DFT results

Compound & System & Functional & Remark & Result \\
\hline
Ba-doped polar orthorhombic Hf0.5Zr0.5O2 (Pca2₁) with Ba on 3.12% of cation sites and charge-compensating vacancies on 1.56% of O sites & (111) film at +1% biaxial strain, one quasi-random Zr16Hf15BaO63 cell & DFT (LDA) & not checked against measurements & calculated E_gap (counting any defect levels) 3.78 eV \\
polar o-phase of ZrO2 (Pca2_1) with Ge substituting 6.25% of the cations and 3.12% of the O sites left vacant without charge compensation & stress-free, one quasi-random Zr30Ge2O62 cell, uniform polarization reversal with the polar and spacer layers swapping roles & HSE06 on r2SCAN+rVV10 geometries & - & calculated E_gap (at the transition state) 3.55 eV \\
wurtzite AlN with Mg on 4.17% of the cation sites and Ti on 4.17% of the cation sites & stress-free, one quasi-random Al44Mg2Ti2N48 cell & HSE06 on r2SCAN+rVV10 geometries & this method missed its lab check & calculated E_gap (counting any defect levels) 4.39 eV \\
tetragonal (P42/nmc) Hf0.5Zr0.5O2 co-doped with La on 6.25% and Ga on 6.25% of the cation sites, with compensating vacancies on 3.12% of the O sites & stress-free, one quasi-random Hf14Zr14La2Ga2O62 cell & hybrid DFT (HSE06) & not checked against measurements; the tetragonal cell is distorted, and is tetragonal only on average & calculated E_gap (counting any defect levels) 5.60 eV \\
monoclinic (P21/c) ZrO2 with Ba on 3.12% of the cation sites and Ta on 6.25% of the cation sites & stress-free, one quasi-random Zr29Ta2BaO64 cell & hybrid DFT (HSE06) & not checked against measurements & calculated E_gap (counting any defect levels) 4.88 eV \\
wurtzite GaN with Zr on 12.5% of the cation sites and compensating vacancies on 4.17% of the cation sites & stress-free, one quasi-random Ga40Zr6N48 cell, uniform polarization reversal through the layered hexagonal structure & HSE06 on r2SCAN+rVV10 geometries & - & calculated E_gap (at the transition state) 2.75 eV \\
tetragonal (P42/nmc) ZrO2 with Y on 12.5% of the cation sites and compensating vacancies on 3.12% of the O sites, with the dopants clustered on neighbouring sites & stress-free, Zr28Y4O62 cell & DFT (LDA) & not checked against measurements & calculated E_gap (counting any defect levels) 3.62 eV \\
monoclinic (P21/c) ZrO2 with Ga on 6.25% of the cation sites and compensating vacancies on 1.56% of the O sites & clamped to the polar phase's (001) plane at +3% biaxial strain, in its own lowest orientation, one quasi-random Zr30Ga2O63 cell & HSE06 on r2SCAN+rVV10 geometries & not checked against measurements & calculated E_gap (counting any defect levels) 5.25 eV \\
polar orthorhombic (Pca21) Hf0.5Zr0.5O2 with Al on 6.25% of the cation sites and Ta on 6.25% of the cation sites & stress-free, one quasi-random Hf14Zr14Al2Ta2O64 cell & DFT (PBEsol) & not checked against measurements & calculated E_gap (counting any defect levels) 3.72 eV \\
HfO2:N in the monoclinic P21/c phase, N on 3.12% of the anion sublattice, compensating V_O on 1.56% of sites & clamped to the polar phase's (111) plane at -2% biaxial strain, in its own lowest orientation, Hf32O61N2 cell & r2SCAN+rVV10 & not checked against measurements; the monoclinic phase is strongly distorted & calculated E_gap (counting any defect levels) 3.83 eV \\
8-formula-unit cell of α-PbO2-phase TiO2 containing 1 Zn and 2 Ta in place of Ti atoms & lowest arrangement found, stress-free, space group C2 & HSE06 on r2SCAN+rVV10 geometries & not checked against measurements; the α-PbO2-type cell's phonons weren't tested & calculated E_gap 4.35 eV \\
charge-compensated In-doped tetragonal ZrO2 (P42/nmc) with In on 12.5% of cation sites and vacancies on 3.12% of O sites & stress-free, one quasi-random Zr28In4O62 cell & hybrid DFT (HSE06) & not checked against measurements & calculated E_gap (counting any defect levels) 4.89 eV \\
monoclinic (P21/c) Hf0.5Zr0.5O2 with Sr on 6.25% of the cation sites and compensating vacancies on 3.12% of the O sites & clamped to the polar phase's (001) plane at -2% biaxial strain, in its own lowest orientation, one quasi-random Hf15Zr15Sr2O62 cell & DFT (LDA) & not checked against measurements & calculated E_gap (counting any defect levels) 3.76 eV \\
ZB GaN containing 33.3% dysprosium (cation basis) & stress-free, one quasi-random Ga32Dy16N48 cell & HSE06 on r2SCAN+rVV10 geometries & this method missed its lab check; 4f levels left out & calculated E_gap (counting any defect levels) 2.95 eV \\
antipolar orthorhombic (Pbca) ZrO2 with Y on 6.25% of the cation sites and compensating vacancies on 1.56% of the O sites & clamped to the polar phase's (111) plane at +1% biaxial strain, in its own lowest orientation, one quasi-random Zr30Y2O63 cell & DFT (LDA) & not checked against measurements & calculated E_gap (counting any defect levels) 3.47 eV \\
charge-compensated Sm-doped tetragonal Hf0.5Zr0.5O2 (P42/nmc) with Sm on 18.8% of cation sites and vacancies on 4.69% of O sites & stress-free, one quasi-random Hf13Zr13Sm6O61 cell & hybrid DFT (HSE06) & not checked against measurements; the tetragonal cell is distorted, and is tetragonal only on average; nearer to cubic than to tetragonal; 4f levels left out & calculated E_gap (counting any defect levels) 5.49 eV \\